Calculated properties

Task: estimate the DFT (PBEsol) result for monoclinic In<sub>2</sub>Al<sub>2</sub>Se<sub>5</sub>S (space group C2).
Answer: energy of mixing from InAlS3 and InAlSe3 in the R32 structure 2.029 meV/atom